First-principles data

Compound  Space group  Method  Result
CO₂Sc₃  Immm  r²SCAN  bare plasma frequency ω_pl 4.78 eV; rms band velocity at the Fermi level 6.76 ×10⁵ m/s; ρ·λ 14.9 ×10⁻¹⁶ Ω m²; minimum plasma energy ħω_p 4.40 eV; maximum plasma frequency 5.20 eV; ρλ product along the best axis 13.1 ×10⁻¹⁶ Ω m²
RbNiSnS₃ (rubidium nickel tin sulfide)  P2₁/m  HSE  size of the largest magnetic moment inside any nickel atomic sphere 1.06 μB; size of the largest magnetic moment inside any sulfur atomic sphere 0.11 μB